crystal	symmetry	system	theory	remark	result
hexagonal La2O3	P-3m1	lanthanum-site germanium next to lanthanum-site yttrium, charge 0, spin 1/2, about Cs symmetry, nucleus: La with 7 O at 2.37 to 2.83 Å, 3.87 Å from the atom with the most spin, mean of 2 alike	r2SCAN on HSE06 geometries	this charge is never the stable one; the isotropic part lacks core polarization	A_iso(¹³⁹La) 7.04 MHz; lanthanum-139 axial hyperfine parameter b (with A∥ = a + 2b) 1.26 MHz
alpha-quartz SiO2	-	silicon-site carbon next to an oxygen-site vacancy, spin magnetic moments of 0 and 1 μB in charge states 0 and -1, respectively, metastable in charge state 0	HISS	it has rearranged away from the named sites	ΔQ in the one-dimensional configuration coordinate diagram (0/-1) 2.98 amu^½ Å; maximum displacement of any atom between the q = 0 and q = -1 geometries 0.30 Å
N2O* → NO* + N* on Rh(111) with 1.3 hfac ligands per nm² preadsorbed	-	1.57 nm² cell, hfac: hexafluoroacetylacetonate	r2SCAN+rVV10//rev-vdW-DF2	the same calculation in rev-vdW-DF2 missed its lab check on clean surfaces' barriers; the slab's lower magnetic state isn't used	activation barrier relative to the adsorbed reactant 0.16 eV; Ea of the reverse step, with the products adsorbed apart as the reference 2.22 eV; apparent activation energy relative to the gas-phase reactant -0.52 eV
zinc-blende ZnS	F-43m	Sn on Zn's site, in its lowest form at each charge	DD-r2SCAN	not checked against measurements	ε(+1/0) − Ev 2.10 eV; pressure dependence of the (+1/0) level above EV, d(ET − EV)/dP 20 meV/GPa; pressure coefficient of the (+1/0) transition level relative to the conduction band, as depth below the CBM 41 meV/GPa